Simulation summary

amorphous InGaZnO4 quenched at 3 K/ps, 24 Zn atoms, defect-free, quenched sample 8 | r2SCAN with semicore states (remark: such values missed their lab check; a learned potential made the glass) | overall mean magnitude of the ⁶⁷Zn NMR quadrupolar coupling C_Q 21.9 MHz | magnitude of the ⁶⁷Zn quadrupole coupling constant C_Q averaged over the 16 atoms with 4 O nearest neighbors 23.3 MHz | magnitude of the ⁶⁷Zn quadrupole coupling constant C_Q averaged over the 7 atoms with 5 O nearest neighbors 20.2 MHz
amorphous SiO2 surface with an OH density of 4.1 nm⁻², bis(ethylcyclopentadienyl)ruthenium adsorbed on a full inhibitor layer of 2,2,6,6-tetramethyl-3,5-heptanedione (enol) (bound by Hthd + OH* → C11H19O2* + H2O; 1.4 per nm²), 1.45 nm² cell | rev-vdW-DF2//r2SCAN+rVV10 (remark: not checked against measurements; one patch of a glass that a learned potential made; the reference layer relaxed to a lower form; the slab has a lower form) | molecular adsorption energy (negative if bound) -0.75 eV